First-principles data

With HSEsol, we obtain for Mg₃Zr₂O₇ (space group No. 36) a calculated band-gap energy of 5.99 eV.